Computed values

gaseous RuCp(CO)2, name: dicarbonyl(cyclopentadienyl)ruthenium | G0W0@ωB97X-D3(BJ)//ωB97X-D3(BJ) (remark: not checked against measurements) | binding energy of occupied level 13 (counted from the highest, with levels of like energy grouped): 14.5 eV | binding energy of occupied level 14 (counted from the highest, with levels of like energy grouped): 15.1 eV | binding energy of occupied level 15 (counted from the highest, with levels of like energy grouped): 15.3 eV | binding energy of occupied level 16 (counted from the highest, with levels of like energy grouped): 15.4 eV | binding energy of occupied level 17 (counted from the highest, with levels of like energy grouped): 18.1 eV | binding energy of occupied level 18 (counted from the highest, with levels of like energy grouped): 18.3 eV
gaseous GeCl2(thf), name: dichloro(tetrahydrofuran)germanium | G0W0@ωB97X-D3(BJ)//ωB97X-D3(BJ) | binding energy of occupied level 13 (counted from the highest, with levels of like energy grouped): 15.8 eV | binding energy of occupied level 14 (counted from the highest, with levels of like energy grouped): 15.9 eV | binding energy of occupied level 15 (counted from the highest, with levels of like energy grouped): 16.3 eV | binding energy of occupied level 16 (counted from the highest, with levels of like energy grouped): 17.9 eV | binding energy of occupied level 17 (counted from the highest, with levels of like energy grouped): 18.4 eV